First-principles data

Crystal	Space group	Case	Method	Remark	Result
ZnInGeAs3(130) slab	C222_1, No. 20	-	r²SCAN	on (130), with the saddle 0.24 eV below the gas	r2SCAN NH3(g) dissociative chemisorption barrier 0.00 eV
Fe13Ga3(100) slab	Pm-3m, No. 221	-	r²SCAN	on the Fe side of (100), next to Fe	r2SCAN NH3(g) dissociative chemisorption barrier 0.20 eV; r2SCAN activation energy for dissociation of adsorbed NH3 0.95 eV; NH3 dissociation TS energy (r2SCAN) 0.196 eV; adsorption energy ΔE_ads of NH3 dissociated into neighboring fragments, calculated with r2SCAN -1.22 eV
TiTa2Nb2(510) slab	C2/m, No. 12	-	r²SCAN	on (510), with the saddle 0.63 eV below the gas	r2SCAN NH3(g) dissociative chemisorption barrier 0.00 eV
Sc5Ge2	C2/c	(20-1) surface	r²SCAN	on (20−1), with the saddle 0.61 eV below the gas	r2SCAN NH3(g) dissociative chemisorption barrier 0.00 eV
Hf4BN2(31-1) slab	C2/m, No. 12	-	r²SCAN	on (31−1), with the saddle 0.40 eV below the gas	r2SCAN NH3(g) dissociative chemisorption barrier 0.00 eV
B33 TiNi(010) slab	Cmcm, No. 63	-	r²SCAN	on (010), with the saddle 0.40 eV below the gas	r2SCAN NH3(g) dissociative chemisorption barrier 0.00 eV
Ta6Cr3Co3C2(101) slab	Imm2, No. 44	-	r²SCAN	on the TaCo side of (101), with the saddle 0.69 eV below the gas	r2SCAN NH3(g) dissociative chemisorption barrier 0.00 eV
GdMn2Ge2	I4/mmm	(001) surface	r²SCAN	on the Gd side of (001), N next to Gd, H to Gd and Ge	r2SCAN NH3(g) dissociative chemisorption barrier 0.22 eV; r2SCAN activation energy for dissociation of adsorbed NH3 1.05 eV; NH3 dissociation TS energy (r2SCAN) 0.222 eV
NaCo2Si3(100) slab	Cmcm, No. 63	-	r²SCAN	on the CoSi side of (100), N next to Si, H to Co	r2SCAN NH3(g) dissociative chemisorption barrier 0.12 eV; r2SCAN activation energy for dissociation of adsorbed NH3 1.04 eV; NH3 dissociation TS energy (r2SCAN) 0.117 eV; adsorption energy ΔE_ads of NH3 dissociated into neighboring fragments, calculated with r2SCAN -0.97 eV
Zr2Zn3Al	Pmm2	(111) surface	r²SCAN	on the ZnAl side of (111), with the saddle 0.35 eV below the gas	r2SCAN NH3(g) dissociative chemisorption barrier 0.00 eV
Ta6V3Ni3C2	Imm2	(101) surface	r²SCAN	on the Ta side of (101), with the saddle 0.87 eV below the gas	r2SCAN NH3(g) dissociative chemisorption barrier 0.00 eV
Hf4Co7Ge6	Im-3m	(110) surface	r²SCAN	on the Hf2CoGe2 side of (110), with the saddle 0.57 eV below the gas	r2SCAN NH3(g) dissociative chemisorption barrier 0.00 eV
Zr3O(11-21) slab	P6_322, No. 182	-	r²SCAN	on the first side of (11−21), with the saddle 0.63 eV below the gas	r2SCAN NH3(g) dissociative chemisorption barrier 0.00 eV
half-Heusler HfCoBi(110) slab	F-43m, No. 216	-	r²SCAN	on (110), with the saddle 0.96 eV below the gas	r2SCAN NH3(g) dissociative chemisorption barrier 0.00 eV
Sr6Ga5N	R-3c	(10-14) surface	r²SCAN	on (10−14), with the saddle 0.20 eV below the gas	r2SCAN NH3(g) dissociative chemisorption barrier 0.00 eV
HfMoSi	Pnma	(210) surface	r²SCAN	on (210), with the saddle 0.47 eV below the gas	r2SCAN NH3(g) dissociative chemisorption barrier 0.00 eV
Zr2CdIn3	Cmmm	(131) surface	r²SCAN	on (131), with the saddle 0.11 eV below the gas	r2SCAN NH3(g) dissociative chemisorption barrier 0.00 eV
Sr3FeN3	P63/m	(0001) surface	r²SCAN	on (0001), with the saddle 0.54 eV below the gas	r2SCAN NH3(g) dissociative chemisorption barrier 0.00 eV
Zr4SiC2(130) slab	Cmcm, No. 63	-	r²SCAN	on (130), with the saddle 0.66 eV below the gas	r2SCAN NH3(g) dissociative chemisorption barrier 0.00 eV
ThPb(112) slab	I4_1/amd, No. 141	-	r²SCAN	on (112), with the saddle 0.01 eV below the gas	r2SCAN NH3(g) dissociative chemisorption barrier 0.00 eV
Co2TiGa	Fm-3m	(110) surface	r²SCAN	on (110), with the saddle 0.38 eV below the gas	r2SCAN NH3(g) dissociative chemisorption barrier 0.00 eV
Mg2MnGa3(112) slab	Cmcm, No. 63	-	r²SCAN	on (112), N next to Mg, H to Ga and Mn	r2SCAN NH3(g) dissociative chemisorption barrier 0.20 eV; r2SCAN activation energy for dissociation of adsorbed NH3 1.21 eV; NH3 dissociation TS energy (r2SCAN) 0.199 eV
Sr3Tl2Sn(131) slab	Cmmm, No. 65	-	r²SCAN	on (131), N next to Sr, H to Sn and Sr	r2SCAN NH3(g) dissociative chemisorption barrier 0.26 eV; r2SCAN activation energy for dissociation of adsorbed NH3 1.01 eV; NH3 dissociation TS energy (r2SCAN) 0.265 eV
LiGa(110) slab	Fd-3m, No. 227	-	r²SCAN	on (110), N next to Li, H to Ga and Li	r2SCAN NH3(g) dissociative chemisorption barrier 0.19 eV; r2SCAN activation energy for dissociation of adsorbed NH3 0.91 eV; NH3 dissociation TS energy (r2SCAN) 0.189 eV
VMo4Ge3	I4/mcm	(110) surface	r²SCAN	on (110), with the saddle 0.29 eV below the gas	r2SCAN NH3(g) dissociative chemisorption barrier 0.00 eV
TiV2N(110) slab	P4/nmm, No. 129	-	r²SCAN	on (110), with the saddle 0.43 eV below the gas	r2SCAN NH3(g) dissociative chemisorption barrier 0.00 eV
TiNbB2(001) slab	Amm2, No. 38	-	r²SCAN	on the Nb side of (001), with the saddle 0.57 eV below the gas	r2SCAN NH3(g) dissociative chemisorption barrier 0.00 eV
Sc3SiS2(103) slab	Immm, No. 71	-	r²SCAN	on (103), N next to Sc, H to Sc and Si	r2SCAN NH3(g) dissociative chemisorption barrier 0.11 eV; r2SCAN activation energy for dissociation of adsorbed NH3 1.05 eV; NH3 dissociation TS energy (r2SCAN) 0.111 eV; adsorption energy ΔE_ads of NH3 dissociated into neighboring fragments, calculated with r2SCAN -0.39 eV
Sr6In2O(110) slab	Fm-3m, No. 225	-	r²SCAN	on the first side of (110), with the saddle 0.02 eV below the gas	r2SCAN NH3(g) dissociative chemisorption barrier 0.00 eV